DFT results

Compound, Space group, System, Method, Result, experiment
ordered AlAs0.5Sb0.5, #156, -, r2SCAN, lattice constant a 4.180 Å; lattice constant c 6.903 Å; density 3.985 g/cm³; mean distance to the nearest neighbour 2.522 Å; shortest distance from Al to its first shell of neighbours 2.473 Å; longest distance from Al to its first shell of neighbours 2.674 Å, -
Bi2Te2S, #12, -, r²SCAN+D3(BJ), lattice constant a 7.370 Å; lattice constant b 4.254 Å; lattice constant c 10.45 Å; density 7.355 g/cm³; mean distance to the nearest neighbour 3.014 Å; mean distance from Bi to its 6 nearest neighbours 3.017 Å, "Bi2Te2S (tetradymite, R-3m): density 7.3 g/cm³ (natural mineral)"
ordered GaP0.75As0.25, #160, -, r2SCAN, lattice constant a 3.892 Å; lattice constant c 38.14 Å; density 4.447 g/cm³; mean distance to the nearest neighbour 2.369 Å, -
ordered Mg0.25Zn0.75Te, #215, -, r2SCAN, lattice constant a 6.204 Å; density 5.082 g/cm³; mean distance to the nearest neighbour 2.675 Å; shortest distance from Mg to its first shell of neighbours 2.762 Å; longest distance from Mg to its first shell of neighbours 2.762 Å, -
GeCu2O4, C2/c, -1.2% uniaxial strain along [100], HSE06, lattice constant a 7.821 Å; lattice constant b 7.822 Å; lattice constant c 10.07 Å; density 5.688 g/cm³; mean distance to the nearest neighbour 1.811 Å; shortest distance from Cu to its first shell of neighbours 1.930 Å, -
YZnPtGe2 (yttrium zinc platinum germanide), #22, -, r2SCAN, lattice constant a 5.806 Å; lattice constant b 5.807 Å; lattice constant c 10.66 Å; density 9.140 g/cm³; mean distance to the nearest neighbour 2.606 Å; mean distance from Pt to its 4 nearest neighbours 2.514 Å, -
Ta2Si (tantalum silicide), #140, biaxially strained by -1.5% in the (001) plane, r2SCAN, lattice constant a 6.079 Å; lattice constant c 5.123 Å; density 13.68 g/cm³; mean distance to the nearest neighbour 2.594 Å; shortest distance from Ta to its first shell of neighbours 2.610 Å; longest distance from Ta to its first shell of neighbours 3.242 Å, "unstrained Ta2Si (C16, I4/mcm): density 13.5 g/cm³ (calculated from lattice constants); unstrained Ta2Si (tetragonal, I4/mcm): a = 6.157 Å"
Zr2Ti3VC6 (zirconium titanium vanadium carbide), #123, -, r2SCAN, lattice constant a 3.161 Å; lattice constant c 13.23 Å; density 5.641 g/cm³; mean distance to the nearest neighbour 2.140 Å, -
BaHfAs2O8, #147, -, HSE06, lattice constant a 5.371 Å; density 5.151 g/cm³; mean distance to the nearest neighbour 1.819 Å, -
ordered GaP0.4As0.6, #8, under an applied pressure of 6 GPa, HSE06, lattice constant a 12.83 Å; lattice constant b 3.869 Å; lattice constant c 9.476 Å; density 5.153 g/cm³; mean distance to the nearest neighbour 2.344 Å; mean distance from the Ga site to its 4 nearest neighbours 2.370 Å, -
cubic RuTe2, -, under an applied pressure of 3 GPa, r2SCAN, lattice constant a 6.389 Å; density 9.072 g/cm³; mean distance to the nearest neighbour 2.645 Å; shortest distance from Te to its first shell of neighbours 2.645 Å; longest distance from Te to its first shell of neighbours 2.810 Å; change in volume -2.327 %, "RuTe2 (C2 (pyrite type), Pa-3) at ambient pressure: a = 6.37 Å (diffraction); RuTe2 (pyrite, Pa-3) at ambient pressure: density 9.066 g/cm³"
ZnSbI, Cmcm, -, r²SCAN+D3(BJ), lattice constant a 4.598 Å; lattice constant b 21.15 Å; lattice constant c 4.169 Å; density 5.144 g/cm³; mean distance to the nearest neighbour 2.631 Å, -
Pb4SSe2Te, #123, biaxially strained by +1% in the (001) plane, r2SCAN, lattice constant a 4.455 Å; lattice constant c 12.42 Å; density 7.726 g/cm³; mean distance to the nearest neighbour 3.036 Å; shortest distance from Te to its first shell of neighbours 3.150 Å; longest distance from Te to its first shell of neighbours 3.266 Å, -
kesterite Cu2ZnSnSe4, I-4, -3% uniaxial strain along [001], r2SCAN, lattice constant a 5.765 Å; lattice constant c 11.04 Å; density 5.673 g/cm³; mean distance to the nearest neighbour 2.435 Å; shortest distance from Se to its first shell of neighbours 2.407 Å; longest distance from Se to its first shell of neighbours 2.580 Å, "unstrained Cu2ZnSnSe4 (I-4): a = 5.696, c = 11.385 Å (powder, XRD), density 5.67 g/cm³"
Hf2ZrS3Se3, #156, under an applied pressure of 1 GPa, HSE06+D3, lattice constant a 3.671 Å; lattice constant c 18.00 Å; density 6.177 g/cm³; mean distance to the nearest neighbour 2.590 Å; shortest distance from Hf to its first shell of neighbours 2.542 Å; longest distance from Hf to its first shell of neighbours 2.643 Å, -
Mg2CdZnO4, P-4m2, +1% biaxial strain in the (001) plane, r2SCAN, lattice constant a 3.341 Å; lattice constant c 9.243 Å; density 4.673 g/cm³; mean distance to the nearest neighbour 2.005 Å; shortest distance from Zn to its first shell of neighbours 1.991 Å; longest distance from Zn to its first shell of neighbours 1.991 Å, -
Ta5W, P4/mmm, -, r2SCAN, lattice constant a 3.271 Å; lattice constant c 9.889 Å; density 17.08 g/cm³; mean distance to the nearest neighbour 2.820 Å, -
BaB2ZrS3O3, #1, -, r2SCAN, lattice constant a 5.553 Å; lattice constant b 5.626 Å; lattice constant c 7.184 Å; density 3.669 g/cm³; mean distance to the nearest neighbour 1.724 Å, -
InGa4As2Sb3, #160, +1.5% uniaxial deformation along [0001], r2SCAN, lattice constant a 4.260 Å; lattice constant c 53.08 Å; density 5.427 g/cm³; mean distance to the nearest neighbour 2.572 Å; shortest distance from In to its first shell of neighbours 2.635 Å; longest distance from In to its first shell of neighbours 2.864 Å, -
BaSr3Cl4Br4, #107, -, r2SCAN, lattice constant a 7.295 Å; lattice constant c 14.55 Å; density 3.695 g/cm³; mean distance to the nearest neighbour 3.119 Å, -
Cu2CdSnSTe3, #8, -, r2SCAN, lattice constant a 8.594 Å; lattice constant b 8.615 Å; lattice constant c 7.339 Å; density 5.781 g/cm³; mean distance to the nearest neighbour 2.471 Å; β of the conventional cell 125.2 °, -
Mg-Pt-Au compound Mg3Pt2Au, #123, biaxially strained by -0.75% in the (110) plane, r2SCAN, lattice constant a 3.025 Å; lattice constant c 10.48 Å; density 11.43 g/cm³; mean distance to the nearest neighbour 2.726 Å; shortest distance from Pt to its first shell of neighbours 2.701 Å; longest distance from Pt to its first shell of neighbours 3.025 Å, -
ordered Sn0.375Si0.125Ge0.5, #8, -, r2SCAN, lattice constant a 14.13 Å; lattice constant b 4.221 Å; lattice constant c 7.347 Å; density 5.190 g/cm³; mean distance to the nearest neighbour 2.531 Å; β of the conventional cell 99.92 °, -
Cu2ZrP2, P-3m1, +3% uniaxial strain along [0001], r2SCAN, lattice constant a 3.773 Å; lattice constant c 6.343 Å; density 5.951 g/cm³; mean distance to the nearest neighbour 2.377 Å; shortest distance from P to its first shell of neighbours 2.297 Å; longest distance from P to its first shell of neighbours 2.699 Å, -